HfZrO4 [Pc], Si on Hf's site next to Si on Hf's site, an ordered alloy by HSE06 => total spin moment for q = +1 1 μ_B, total spin moment for q = 0 0 μ_B
monoclinic zirconia, strontium atom occupying a zirconium lattice site by HSE06 (remark: the host may rearrange around Sr_Zr(0)) => total spin moment for q = 0 0 μ_B
monoclinic hafnium oxide, oxygen–tungsten defect pair (O<sub>i</sub>–W<sub>Hf</sub>) by HSE06 (remark: the host may rearrange around W_Hf–O_i(-3)) => total spin moment for q = -3 3 μ_B
α-Al2O3 [R-3c], F on O's site next to Mg on Al's site by HSE06 => total spin moment for q = +1 1 μ_B, total spin moment for q = 0 0 μ_B, total spin moment for q = -2 0 μ_B
cubic boron arsenide, vacancy on the boron sublattice by HSE06 (remark: another spin is within 0.1 eV) => total spin moment for q = -1 2 μ_B
α-quartz silica, lithium–aluminum defect pair (Li<sub>i</sub>–Al<sub>Si</sub>) by HSE06 (remark: some electrons of Al_Si–Li_i(-2) may be the host's own) => total spin moment for q = -2 0 μ_B
β-gallium oxide, vacancy–vacancy defect pair (V<sub>O</sub>–V<sub>Ga</sub>) by HSE06 (remark: v_Ga–v_O can rearrange into a lower defect) => total spin moment for q = 0 1 μ_B, total spin moment for q = -1 0 μ_B
alpha-gallium nitride, zinc–tin defect pair (Zn<sub>Ga</sub>–Sn<sub>Ga</sub>) by HSE06 => total spin moment for q = 0 0 μ_B
4H-silicon carbide [P6<sub>3</sub>mc], hydrogen–oxygen defect pair (H<sub>i</sub>–O<sub>C</sub>) by HSE06 => total spin moment for q = +3 0 μ_B, total spin moment for q = +1 0 μ_B, total spin moment for q = -1 0 μ_B
diamond cubic silicon, tellurium–selenium defect pair (Te<sub>Si</sub>–Se<sub>Si</sub>) by HSE06 => total spin moment for q = +2 0 μ_B, total spin moment for q = +1 1 μ_B, total spin moment for q = 0 0 μ_B
beta-silicon nitride, phosphorus–germanium defect pair (P<sub>Si</sub>–Ge<sub>Si</sub>) by HSE06 (remark: Ge_Si–P_Si(-5) has rearranged away from the named sites; some electrons of Ge_Si–P_Si(-5) may be the host's own; Ge_Si–P_Si(-5) may not be converged) => total spin moment for q = -5 0 μ_B